Calculated properties

Formula	Case	Functional	Remark	Result
Si(100)-(2×1) with the dangling bond of every dimer atom saturated by one Cl	C atom (in C4H10Ga; bonded to 2 H, C and Ga; one of 2 alike) of reacted GaEt3 (split into C4H10ClGa (with Cl from the slab, with no bond to the surface) and C2H5 (on Si)), coverage 0.85 per nm²	PBEsol ΔSCF on r2SCAN+rVV10 geometries	its lab check passed, but had no case like this; other products may be lower	C 1s binding energy (referenced to the vacuum level of the adsorbate-free surface, calibrated to one measured line) 288.92 eV
hydroxylated (-111) face of monoclinic-phase HfO2 bearing 2.3 terminal and 2.3 bridging OH groups per square nanometer	C atom (bonded to 3 H and C; one of 4 alike) of intact adsorbed Hf(NEtMe)4, coverage 0.76 per nm²	r2SCAN ΔSCF on r2SCAN+rVV10 geometries	its lab check passed, but had no case like this	C 1s binding energy (referenced to the vacuum level of the adsorbate-free surface, calibrated to one measured line) 289.63 eV
Ru(0001), with a quarter layer of O in hcp hollows (2×2)	C atom (bonded to 3 H and S) of intact adsorbed MeSH, coverage 0.99 per nm²	PBEsol ΔSCF on r2SCAN+rVV10 geometries	its lab check passed, but had no case like this	binding energy E_b of the carbon 1s level with respect to the Fermi energy after calibration to one experimental line 284.76 eV
amorphous Al2O3 with 7.2 OH per nm²	C atom (in C3H9Si; bonded to 3 H and Si; one of 3 alike) of the adsorbed product of the step O-H* + SiMe3(NMe2) → O-SiMe3* + HNMe2, coverage 0.90 per nm²	PBEsol ΔSCF on r2SCAN+rVV10 geometries	its lab check passed, but had no case like this; one small patch, and a learned potential made the glass; the surface is metastable, as it has a lower form; the product may have lower forms	C 1s binding energy (referenced to the vacuum level of the adsorbate-free surface, calibrated to one measured line) 288.64 eV
bare Mo(110) slab	C atom (bonded to 3 H and C; one of 2 alike) of intact adsorbed 3-hexyne, coverage 0.89 per nm²	PBEsol ΔSCF on r2SCAN+rVV10 geometries	its lab check passed, but had no case like this	binding energy E_b of the carbon 1s level with respect to the Fermi energy after calibration to one experimental line 284.81 eV
bare Al(111) slab	C atom (in C8H10O2Ru; bonded to 3 C and Ru; one of 2 alike) of the adsorbed product of the step Ru(dmbd)(CO)3 → Ru(dmbd)(CO)2* + CO* (dmbd = 2,3-dimethylbutadiene), coverage 0.91 per nm²	r2SCAN ΔSCF on r2SCAN+rVV10 geometries	its lab check passed, but had no case like this; the product may have lower forms	binding energy E_b of the carbon 1s level with respect to the Fermi energy after calibration to one experimental line 285.17 eV
amorphous SiO2 with 4.1 Si-CH3 groups/nm²	C atom (in a molecule with no bond to the surface; bonded to N and 2 C; C-N 1.36 Å, C-C 1.39 to 1.41 Å) of intact adsorbed benzotriazole, coverage 0.69 per nm²	PBEsol ΔSCF on r2SCAN+rVV10 geometries	its lab check passed, but had no case like this; one small patch, and a learned potential made the glass	C 1s binding energy (referenced to the vacuum level of the adsorbate-free surface, calibrated to one measured line) 290.50 eV
bare TiSi2 (001) substrate (C54 phase)	C atom (bonded to H, 2 C and Hf; one of 2 alike) of intact adsorbed HfCp(NMe2)3, coverage 0.64 per nm²	r2SCAN ΔSCF on r2SCAN+rVV10 geometries	its lab check passed, but had no case like this; the thin slab distorts; the surface is metastable, as it has a lower form; partly dissociated, with a bond stretched by over 18%	binding energy E_b of the carbon 1s level with respect to the Fermi energy after calibration to one experimental line 284.35 eV